Simulation summary

Rb5TlCl2Br4 [Cm] | r2SCAN+SOC (remark: doubtful: it includes the strain energy of another functional's geometry) | energy of mixing from Tl3ClBr2 and Rb3ClBr2 in the P-3m1 structure 1.634 meV/atom